{"compound": "SnMgP2O8", "space_group": "C2/m, #12", "system": "under biaxial strain of -1.5% in the (100) plane, other dimensions fixed", "method": "r2SCAN", "energy relative to the unstrained cell [meV/atom]": 4.477, "mean in-plane stress, positive in tension [GPa]": -4.371}
{"compound": "ordered In0.5Al0.5N", "space_group": "R-3m, #166", "system": "(0001) biaxial strain, ε = +2.4%", "method": "r2SCAN", "energy relative to the unstrained cell [meV/atom]": 18.63, "mean in-plane stress, positive in tension [GPa]": 11.72}
{"compound": "GaPtZrLi", "space_group": "F-43m, #216", "system": "(001) biaxial strain, ε = +4.5%", "method": "optB88-vdW", "energy relative to the unstrained cell [meV/atom]": 28.05, "mean in-plane stress, positive in tension [GPa]": 6.271}
{"compound": "ZnMg5S2Te4", "space_group": "P3m1, #156", "system": "(0001) biaxial strain, ε = -1.2%", "method": "AM05", "energy relative to the unstrained cell [meV/atom]": 1.680, "mean in-plane stress, positive in tension [GPa]": -0.955}
{"compound": "ZnCdP4", "space_group": "Pc", "system": "+3% shear strain between [010] and [001]", "method": "PET-OMat-S (machine-learned potential)", "energy relative to the unstrained cell [meV/atom]": 2.134, "shear stress [GPa]": 1.016}
{"compound": "GaIn2N3", "space_group": "P-3m1, #164", "system": "+0.75% [0001] uniaxial strain", "method": "PBEsol", "energy relative to the unstrained cell [meV/atom]": 0.654, "uniaxial stress, positive in tension [GPa]": 2.610}
{"compound": "zinc blende BeS", "system": "-1% [110] uniaxial strain", "method": "PET-OMat-S+D3(BJ) (machine-learned potential)", "energy relative to the unstrained cell [meV/atom]": 0.798, "uniaxial stress, positive in tension [GPa]": -1.814}
{"compound": "ordered Cd0.4Hg0.4Zn0.2Se", "space_group": "Cm, #8", "system": "(001) biaxial strain, ε = +1.5%", "method": "r2SCAN", "energy relative to the unstrained cell [meV/atom]": 2.278, "mean in-plane stress, positive in tension [GPa]": 0.874}
{"compound": "ZrS2", "space_group": "P6_3mc, #186", "system": "(0001) biaxial strain, ε = -4.5%", "method": "MACE-MPA-0+D3(BJ) (machine-learned potential)", "energy relative to the unstrained cell [meV/atom]": 54.17, "mean in-plane stress, positive in tension [GPa]": -9.205}
{"compound": "BiTeF", "space_group": "P63mc", "system": "-1% biaxial strain in the (0001) plane", "method": "PBEsol", "energy relative to the unstrained cell [meV/atom]": 1.285, "mean in-plane stress, positive in tension [GPa]": -0.792}
{"compound": "ordered Hg0.2Zn0.8Se0.4Te0.6", "space_group": "R3m, #160", "system": "-1.2% [11-20] uniaxial strain", "method": "Stillinger-Weber (force field)", "energy relative to the unstrained cell [meV/atom]": 0.846, "uniaxial stress, positive in tension [GPa]": -0.858}
{"compound": "Ga3NP2", "space_group": "Imm2, #44", "system": "under biaxial strain of +1.6% in the (001) plane, other dimensions fixed", "method": "MACE-MPA-0+D3(BJ) (machine-learned potential)", "energy relative to the unstrained cell [meV/atom]": 4.687, "mean in-plane stress, positive in tension [GPa]": 2.707}
{"compound": "BeZn3Te4", "space_group": "P-4m2", "system": "+2.4% biaxial strain in the (100) plane, other dimensions held", "method": "SevenNet-l3i5 (machine-learned potential)", "energy relative to the unstrained cell [meV/atom]": 10.51, "mean in-plane stress, positive in tension [GPa]": 2.394}
{"compound": "Sn2PtPdS8", "space_group": "P-1, #2", "system": "(100) biaxial strain, ε = +2.4%", "method": "PET-MAD-S 1.6+D3(BJ) (machine-learned potential)", "energy relative to the unstrained cell [meV/atom]": 13.33, "mean in-plane stress, positive in tension [GPa]": 4.179}
{"compound": "Li3SbS4", "space_group": "P-43m, #215", "system": "(001) biaxial strain, ε = +0.5%", "method": "r2SCAN+SOC", "energy relative to the unstrained cell [meV/atom]": 0.136, "mean in-plane stress, positive in tension [GPa]": 0.200}
{"compound": "AuLaSe2", "space_group": "Pnnm, #58", "system": "(010) biaxial strain, ε = -4.5%", "method": "PBEsol", "energy relative to the unstrained cell [meV/atom]": 11.90, "mean in-plane stress, positive in tension [GPa]": -1.598}